Computed values

1. Al6PAs5 (space group No. 21), -1.5% biaxial strain in the (001) plane: r²SCAN (remark: without LO-TO splitting) highest optical phonon frequency at Γ 429 cm⁻¹
2. PtTiCuAl (space group No. 131): optB88-vdW theoretical bandgap energy 0.0 eV
3. Hf2WN3 (space group Immm): HSE theoretical bandgap energy 0.0 eV
4. WSiO4 (space group I41md): SOGGA formation energy per atom -2.2 eV per atom
5. Al2In2N2PAs (space group No. 25): LDA mean atomic volume 17 Å^3/atom
6. SrO2 (space group No. 63), +2.25% uniaxial strain along [001]: TM (remark: doubtful: it relaxed to a cell whose proportions differ from the given one's by over 8%) theoretical bandgap energy 2.4 eV
7. In3GaPSb3 (space group No. 38): MACE-MPA-0 (machine-learned potential) Hill-averaged shear modulus G_H 19.06 GPa, isotropic Young's modulus in the Voigt–Reuss–Hill (VRH) scheme 50.00 GPa, VRH Poisson's ratio 0.312, empirical-model Hv 2.878 GPa, polycrystalline P-wave velocity 3.656 km/s, shear sound speed (polycrystalline) 1.912 km/s
8. TlTeS (space group No. 1), +2.25% biaxial strain in the (001) plane, other dimensions held: r2SCAN+SOC theoretical bandgap energy 1.1 eV
9. CaCu2Si (space group R-3m): r²SCAN DOS within ~0.2 eV of E_F 0.321 states/eV per atom, Fermi-surface average of v_F 7.103 10⁵ m/s, ħω_p (directional average) 5.350 eV, ω_p (basal plane) 6.137 eV, free-carrier plasma energy in the c direction 3.248 eV, direction-averaged ρλ 14.41 10⁻¹⁶ Ω m²
10. Ni2In3 (space group No. 164), +1.6% uniaxial strain along [11-20]: MACE-MPA-0 (machine-learned potential) lowest optical phonon frequency at Γ (imaginary shown as negative) 91.37 cm⁻¹
11. Zr2TaN3 (space group Immm): GGA-PBEsol formation energy per atom -1.6 eV per atom
12. ordered PbSe0.8Te0.2 (space group No. 166), at 4 GPa: r²SCAN lowest optical phonon frequency at Γ (imaginary shown as negative) 35.97 cm⁻¹
13. SnGe3Se3Te (space group No. 6): rVV10 theoretical lowest direct band-gap energy E_dir 0.577 eV
14. TaIrCoNi (space group No. 119), on the lattice of TaIrPtNi: optB86b-vdW DOS within ~0.2 eV of E_F 1.236 states/eV per atom, Fermi-surface average of v_F 2.438 10⁵ m/s, degree of spin polarisation around E_F -47.72 %, largest on-site spin moment 0.802 μ_B
15. L12 TiAl3 (space group Pm-3m), +1.5% shear strain between [110] and [001]: EAM (force field) (remark: without LO-TO splitting) highest optical phonon frequency at Γ 397 cm⁻¹
16. Cu2NiPbO4 (space group P2/m): PBEsol+SOC (remark: not the ground state) DOS within ~0.2 eV of E_F 0.159 states/eV per atom, largest on-site spin moment 1.467 μ_B, maximum absolute m_orb over all atomic sites 0.125 μ_B